First-principles data

CH2N2 (space group P21) / r²SCAN (remark: without LO-TO splitting) / highest-frequency Γ mode without LO–TO splitting: 3635 1/cm
rock-salt NaF (space group Fm-3m) / r²SCAN / static k value: 4.7 [expt.: static permittivity 5.1 (table mostly at 300 K)]
Zr2Te4O11Br2 (space group P-1) / DD-r²SCANH with spin-orbit coupling / calculated band gap Eg: 4.27 eV
lithium copper aluminum phosphide (LiCu2AlP2) (space group P-4m2) / r²SCAN / mean atomic volume: 14.5 Å³ per atom
Ba2OSe (space group P4/nmm) / the Bethe-Salpeter equation (on r²SCAN's bands) / BSE-calculated electron–hole binding energy of the lowest-lying spin-singlet exciton: 0.269 eV / first bright exciton energy above S1: 140 meV
gadolinium iron hydride (GdFe2H6) (space group F-43m) / HSE06 / calculated band gap Eg: 1.32 eV
rhombohedral TiBaO3, temperature: 300, bands: hse06, carriers: holes, doping: 19 / phonons at Γ and the response to a field (r²SCAN) / zero-frequency dielectric constant ε(0) given to AMSET: 38.8 / effective polar phonon frequency in energy units: 79 meV
Nb3B3C (space group Cmcm) / PBEsol / full-QHA αV/3 at 300 K (PBEsol): 5.2 ppm/°C / proportion of the expansion from γ > 0 modes offset by γ < 0 modes at 300 K in PBEsol: 0.0 % / thermal pressure coefficient (∂P/∂T)_V over 300–1000 K (PBEsol): 5.57 MPa/K
cubic SnBaO3 / r²SCAN's bands and phonons, by Fröhlich's formula / Fröhlich polaron coupling constant for the carrier type with stronger coupling, using phonons from r2SCAN: 3.5
K3AuPo2 (space group R-3c) / r²SCAN+rVV10 / E_form: -0.83 eV per atom
MgNaBO3 (space group C2/c) / r²SCAN (remark: without LO-TO splitting) / highest-frequency Γ mode without LO–TO splitting: 1268 1/cm
calcium lanthanum zinc telluride (CaLa3Zn4Te2) (space group R-3m) / r²SCAN / maximum atomic magnetic moment μ_max: 0.11 μ_B / saturation magnetization: 0.05 T / abs((N_↑ − N_↓)/(N_↑ + N_↓)) at EF: 5 % / energy change from FM to the most stable non-FM ordering: 17 meV per magnetic atom